DFT results

## m-ZrO2, Ir(Zr) center, charge +2, spin 3/2, about C1 symmetry, nucleus: O with 1 Ir at 1.98 Å and 3 Zr at 2.23 to 2.42 Å, 1.98 Å from the atom with the most spin
DD-PBE0 on HSE06 geometries results
¹⁷O isotropic hyperfine coupling constant: -4.06 MHz
anisotropic ¹⁷O hyperfine coupling constant b (A∥ = a + 2b): 4.38 MHz
¹⁷O C_Q: -4.85 MHz
atomic spin population (Voronoi partitioning): 0.138 electrons

## HfO2 (Pca21), Si on Hf's site next to Zr on Hf's site, charge -1, spin 1/2, about C1 symmetry, nucleus: O with 1 Si at 1.68 Å and 2 Hf at 2.17 to 2.22 Å, 1.68 Å from the atom with the most spin
DD-PBE0 on HSE06 geometries results
remark: the electron may be partly the host's own
¹⁷O isotropic hyperfine coupling constant: -67.2 MHz
anisotropic ¹⁷O hyperfine coupling constant b (A∥ = a + 2b): -10.6 MHz
atomic spin population (Voronoi partitioning): 0.066 electrons

## corundum (Al2O3), Na(Al) center, charge +1, spin 3/2, about C3 symmetry, nucleus: O with 4 Al at 1.84 to 2.04 Å, 2.77 Å from the atom with the most spin, mean of 3 alike
DFT-HSE06 results
remark: the ground state is unsure
¹⁷O isotropic hyperfine coupling constant: -1.09 MHz
anisotropic ¹⁷O hyperfine coupling constant b (A∥ = a + 2b): -1.20 MHz
¹⁷O C_Q: 1.60 MHz
EFG asymmetry parameter η: 0.53
atomic spin population (Voronoi partitioning): 0.021 electrons
site-projected net spin of s character (PAW sphere): 0.001 electrons

## zircon-type ZrSiO4, (V(O) + V(O)) complex, charge -3, spin 1/2, about C1 symmetry, nucleus: O with 1 Si at 1.71 Å and 2 Zr at 2.12 to 2.20 Å, 3.9 Å from the atom with the most spin
PBEsol on HSE06 geometries results
¹⁷O isotropic hyperfine coupling constant: 4.38 MHz
anisotropic ¹⁷O hyperfine coupling constant b (A∥ = a + 2b): -1.10 MHz
¹⁷O C_Q: -2.74 MHz
atomic spin population (Voronoi partitioning): 0.001 electrons

## beta-Ga2O3 (#12), Pt(Ga) center, charge 0, spin 1/2, on the Ga site with 6 O at a mean 2.00 Å, about C1 symmetry, nucleus: O with 3 Ga at 1.84 to 2.01 Å and 1 Pt at 2.29 Å, 2.29 Å from the atom with the most spin
PBEsol on HSE06 geometries results
¹⁷O isotropic hyperfine coupling constant: -97.2 MHz
anisotropic ¹⁷O hyperfine coupling constant b (A∥ = a + 2b): -21.9 MHz
¹⁷O C_Q: -2.38 MHz
atomic spin population (Voronoi partitioning): 0.145 electrons

## rutile GeO2, Au(Ge) center, charge -1, spin 1, about D2h symmetry, nucleus: O with 3 Ge at 1.85 to 1.90 Å, 4.39 Å from the atom with the most spin, mean of 2 alike
DD-PBE0 on HSE06 geometries results
¹⁷O isotropic hyperfine coupling constant: -9.70 MHz
anisotropic ¹⁷O hyperfine coupling constant b (A∥ = a + 2b): -1.06 MHz
¹⁷O C_Q: 7.67 MHz
atomic spin population (Voronoi partitioning): 0.012 electrons

## C-type Y2O3, (H(i) + Ca(Y)) complex, charge -1, spin 1/2, on the Y site with 6 O at a mean 2.28 Å, about C1 symmetry, nucleus: O with 4 Y at 2.26 to 2.31 Å and 1 H at 2.51 Å, 2.51 Å from the atom with the most spin
PBEsol on HSE06 geometries results
remark: this charge is never the stable one
¹⁷O isotropic hyperfine coupling constant: -11.8 MHz
anisotropic ¹⁷O hyperfine coupling constant b (A∥ = a + 2b): -9.41 MHz
¹⁷O C_Q: -0.88 MHz
atomic spin population (Voronoi partitioning): 0.059 electrons

## ordered Hf0.5Zr0.5O2 (#7), (Ga(Hf) + Al(Zr)) complex, polar orthorhombic phase, Hf and Zr in alternate (001) planes, charge -1, spin 1/2, about C1 symmetry, nucleus: O with 1 Al at 1.95 Å and 1 Zr at 2.42 Å, with the most spin
DFT-HSE06 results
remark: this charge is never the stable one
¹⁷O isotropic hyperfine coupling constant: -52.4 MHz
anisotropic ¹⁷O hyperfine coupling constant b (A∥ = a + 2b): -129 MHz
¹⁷O C_Q: -14.1 MHz
EFG asymmetry parameter η: 0.28
atomic spin population (Voronoi partitioning): 0.874 electrons
site-projected net spin of s character (PAW sphere): 0.013 electrons